1. Ca₂CdNi₂ [#71]: HSE06 calculated band gap 0.00 eV
2. ordered Rb₀.₅K₁.₅S [#115], keeping the CsK₃S₂ lattice: r2SCAN (remark: without LO-TO splitting) top optical phonon 177 cm⁻¹
3. In2Al3N5 [R3m], at 5 GPa: evGW@r²SCAN calculated smallest direct gap 2.456 eV
4. Fe₂CoSn [#216]: revTPSS energy of formation -0.08 eV per atom
5. ordered Ta₀.₅Nb₁.₅Ni [#38], -0.8% isotropic strain within the (100) plane: vdW-DF2 density of states within about 0.2 eV of the Fermi level 0.827 states/eV per atom
6. TiAl₃ [#139], keeping the CrAl₃ lattice: PBEsol+SOC density of states within about 0.4 eV of the Fermi level 0.520 states/eV per atom
7. Li₂CdGeSe₂S₂ [#1]: PBEsol mean electron mass 0.30 electron masses
8. Ti₃Si₄C₇ [#160], -2% isotropic strain within the (101̄0) plane: PBEsol energy relative to the unstrained cell 12.22 meV/atom, mean in-plane stress, positive in tension -8.777 GPa
9. TaVPd₂Al₂ [#115]: r2SCAN density 7.940 g/cm³, mean distance to the nearest neighbour 2.561 Å, lattice constant a 4.196 Å, lattice constant c 5.923 Å, mean distance from the Pd site to its 8 nearest neighbours 2.568 Å
10. Cr₃N [#182], -1.5% isotropic strain within the (0001) plane: HSE12s calculated band gap 0.00 eV
11. HfPdTe4 [P-3m1]: PBEsol density of states within about 0.2 eV of the Fermi level 0.310 states/eV per atom, shear modulus (Hill average) 23.80 GPa, Young's modulus (Hill average) 59.50 GPa, elastic constant C11 96.01 GPa, elastic constant C12 31.03 GPa, elastic constant C13 19.96 GPa
12. TiW₄ [#166], keeping the TiTa₄ lattice: r2SCAN lowest optical phonon at the zone centre (negative if imaginary) 131.8 cm⁻¹